DFT results

At the r2SCAN level, barium bismuth iodide (Ba2BiI) [R-3m] shows a high-frequency relative permittivity of 6.50.
According to HSE06, NaGaO2 [R-3m] has a calculated band gap of 5.02 eV.
According to HSE06+D3, half-Heusler LiZnSb has a V/N of 20.0 Å³/atom.
At the G₀W₀@r²SCAN (with r²SCAN's spin-orbit coupling added) level, rubidium lutetium telluride (RbLuTe2) [R-3m] shows a calculated direct bandgap Eg,dir (G0W0 with SOC) of 3.28 eV and a calculated G₀W₀+SOC gap difference Eg(direct) − Eg(fundamental) of 0.86 eV.
At the HSE06 level, barium aluminum niobium oxide (Ba2AlNbO6) [Fm-3m] shows a calculated minimum direct band gap of 4.48 eV and a calculated fundamental gap including spin–orbit effects of 4.45 eV.
At the r2SCAN level, A15 Cr3Ge shows a V/N of 12.8 Å³/atom.
At the r²SCAN+rVV10 level, cesium potassium lutetium chloride (Cs2KLuCl6) [Fm-3m] shows a magnetic moment per atom of 0.00 μB/atom.
According to r²SCAN+rVV10, calcium bismuth chloride (Ca2BiCl) [R-3m] has a low-frequency dielectric constant of 23.4.